{"formula": "CdZnS2 (100) surface", "sg": "Pna2_1, #33", "case": "thickness t = 10.2 Å", "xc": "DFT-r2SCAN", "IP [eV]": 6.20}
{"formula": "Sr2LuNbO6 (010) surface", "sg": "P2_1/c, #14", "case": "thickness t = 11.6 Å", "xc": "DFT-HSE06", "IP [eV]": 6.49}
{"formula": "InGa2AsSb2 (010) surface", "sg": "Imm2, #44", "case": "thickness t = 12.9 Å", "xc": "TASK", "IP [eV]": 4.83}
{"formula": "1T-PtSe2", "sg": "P-3m1, #164", "case": "two-dimensional structure, 2-layer stack", "xc": "rev-vdW-DF2", "IP [eV]": 5.11}
{"formula": "YInSe2 (11-20) surface", "sg": "R3m, #160", "case": "thickness t = 8.1 Å", "xc": "HISS", "IP [eV]": 5.02}
{"formula": "tolovkite (IrSbS)", "sg": "P2_13, #198", "case": "(001) face, thickness t = 6.0 Å", "xc": "DFT-PBEsol", "IP [eV]": 4.84}
{"formula": "cotunnite PbCl2 (001) surface", "case": "thickness t = 14.9 Å", "xc": "DFT (LDA)", "IP [eV]": 6.99}
{"formula": "Cs2AgAuCl6", "sg": "I4/mmm", "case": "(100) surface, 7.2 Å film", "xc": "HISS+SOC", "IP [eV]": 7.53}